{"formula": "Y₃RhB₇", "sg": "Cmcm", "xc": "r²SCAN", "C44 [GPa]": 153, "C55 [GPa]": 144, "C66 [GPa]": 137}
{"formula": "TiMnC", "sg": "P-62m", "xc": "r²SCAN", "C11 [GPa]": 582, "C12 [GPa]": 181, "C13 [GPa]": 148, "C33 [GPa]": 573, "C44 [GPa]": 223}
{"formula": "orthorhombic Ca₃AsN", "xc": "r²SCAN", "C44 [GPa]": 51.1, "C55 [GPa]": 50.4, "C66 [GPa]": 51.8}
{"formula": "MgNbIrZn", "sg": "F4̄3m", "xc": "r²SCAN", "C11 [GPa]": 207, "C12 [GPa]": 149, "C44 [GPa]": 99.9}